First-principles data

formula; system; theory; remark; result
interstitial H near the interface of Si3N4 on the polar faces of Al0.25Ga0.75N; 1.7 Å into the amorphous Si3N4 from interface 1, the metal face, (0001), of Al0.25Ga0.75N against Si3N4, bonded to 1 N at charge +1, bonded to 1 Ga at charge -1; TASK; "one site in one model; the defect moves or rebonds away from this site; the same calculation in HSE06 missed its lab check"; energy of the +1/-1 transition level relative to the valence-band edge of Al₀.₂₅Ga₀.₇₅N 2.63 eV
O vacancy close to the Al₀.₂₅Ga₀.₇₅N(0001)/Al₂O₃ interface; 1.1 Å into the amorphous Al2O3 from interface 2, the N face, (000-1), of Al0.25Ga0.75N against Al2O3; DFT (r2SCAN); "one site in one model; one charge is only metastable; the glass itself may hold the carrier; the defect moves or rebonds away from this site; the same calculation in HSE06 missed its lab check"; "energy of the 0/-1 transition level relative to the valence-band edge of Al₀.₂₅Ga₀.₇₅N 3.31 eV; energy of the -1/-2 transition level relative to the valence-band edge of Al₀.₂₅Ga₀.₇₅N 3.72 eV"